Task: estimate the DFT (PBE) result for an ultrathin sheet of As1 Ge1 Se1.
Answer: ionisation energy 5.6 eV

Task: estimate the DFT (PBE) result for a (11-20) slab of C1 Ge1 Sn2 (space group R3m) (3.9 Å slab).
Answer: ionisation energy 4.5 eV

Q: What does DFT-LDA give for an ultrathin sheet of Janus SnSSe (space group P3m1) (2 ML) (remark: doubtful)?
A: The ionisation energy is 6.1 eV.

Q: What does HSE06@PBE give for the (001) surface of HfSnO4 (space group P2/c) (7.9 Å film)?
A: The ionisation energy is 7.3 eV.